First-principles data

Task: estimate the r2SCAN+rVV10 result for YAg$_2$Sn$_3$Se$_6$ (C2/m).
Answer: Ag-site V$_{zz}$ -1.24 ×10²¹ V/m², (V$_{xx}$ − V$_{yy}$)/V$_{zz}$ at the Ag site 0.47, Y-site V$_{zz}$ 1.72 ×10²¹ V/m² and (V$_{xx}$ − V$_{yy}$)/V$_{zz}$ at the Y site 0.49

Q: What does DFT (r2SCAN) give for Nb$_2$Rh$_9$Ga (P4/mmm)?
A: The ⟨V$_{Bader}$⟩(Nb) is 11.8 Å3, the ⟨V$_{Bader}$⟩(Rh) is 15.1 Å3 and the ⟨V$_{Bader}$⟩(Ga) is 11.2 Å3.

Task: estimate the DFT (r2SCAN) result for BaAg$_4$In (F$\bar{4}$3m).
Answer: Ba-site V$_{zz}$ 0.00 ×10²¹ V/m², Ag-site V$_{zz}$ -8.52 ×10²¹ V/m², (V$_{xx}$ − V$_{yy}$)/V$_{zz}$ at the Ag site 0.00 and In-site V$_{zz}$ 0.00 ×10²¹ V/m²

Q: What does DFT (r2SCAN) give for Y$_4$Ru$_2$Rh (R$\bar{3}$m)?
A: The d$_{NN}$(Y–Ru) is 2.91 angstrom and the d$_{NN}$(Y–Rh) is 2.94 angstrom.